Crystal, Space group, Case, Functional, Result
Eu3Mg4Y, "P4/mmm, No. 123", -, hybrid DFT (HSE06), elastic constant C13 19.27 GPa; elastic constant C33 33.74 GPa; elastic constant C44 25.03 GPa; largest spin moment on one atom 7.133 μB; Poisson's ratio (Hill average) 0.235
Y6PbGe3Si4, P1, "-4.5% biaxial strain in the (001) plane, other dimensions held", DFT (r2SCAN), mean distance to the nearest neighbour 2.571 Å; shortest distance from Si to its first shell of neighbours 2.319 Å; longest distance from Si to its first shell of neighbours 2.356 Å
Li2HgSiSSe3, "Cm, No. 8", -, r2SCANh, calculated band gap 2.24 eV
Au2CuAlTe4, "Aem2, No. 39", under an applied pressure of 0.5 GPa, LAK, density of states within about 0.4 eV of the Fermi level 0.509 states/eV per atom